DFT results

formula; space group; case; functional; remark; result
Co; No. 194; interstitial H (Hᵢ) diffusion, ferromagnetic, no tunneling, in the fastest direction, nearly isotropic; PBEsol + harmonic transition-state theory on rescaled RPBE geometries and vibrations; the same calculation in RPBE missed its lab check on activation energies; "log10 of the diffusivity in m²/s (100 °C) -15.1; log10 of the diffusivity in m²/s (400 °C) -11.1; log10 of the diffusivity in m²/s (800 °C) -9.3; activation energy of diffusion (Arrhenius slope at 400 °C) 0.66 eV; log10 of the diffusion prefactor D0 in m²/s (400 °C) -6.1"
amorphous oxide with a metal composition of In:Ga:Zn = 4:2:3; -; "O atom (neighbours Zn at 1.98 Å (which has 4 O), Zn at 2.01 Å (5 O), In at 2.13 Å (5 O), In at 2.24 Å (5 O); 2.95 Å from the defect) at an O vacancy (charge +1; the missing O was bonded to 4 In; nearest metals In at 2.2 Å, In at 2.3 Å, In at 2.4 Å, In at 2.5 Å and In at 3.2 Å)"; LAK on r²SCAN geometries; "a learned potential made the glass; it may ionize in a larger cell; this form is never the stable one in HSE06"; "net s spin on the atom (in its PAW sphere) 0.005 electrons; net p spin on the atom (in its PAW sphere) 0.036 electrons"
gas-phase reaction BiH2(OMe) → BiH3 + HCHO; -; -; transition-state theory on r²SCAN-D4//PBE0-D3(BJ); not checked against measurements; "log10 of the high-pressure rate constant in s⁻¹ (200 °C) -9.4; log10 of the high-pressure rate constant in s⁻¹ (300 °C) -5.4; log10 of the high-pressure rate constant in s⁻¹ (400 °C) -2.6"
O-deficient, Ba-doped monoclinic ZrO₂ (P21/c), 6.25% of cation sites holding Ba and 3.12% of O sites empty for charge neutrality; -; lattice-matched to the polar phase's (001) plane under +2% biaxial strain, own minimum-energy orientation, cation disorder from a single Zr₃₀Ba₂O₆₂ SQS; HSE06 on r²SCAN+rVV10 geometries; not checked against measurements; computed band gap (counting any defect levels) 5.2 eV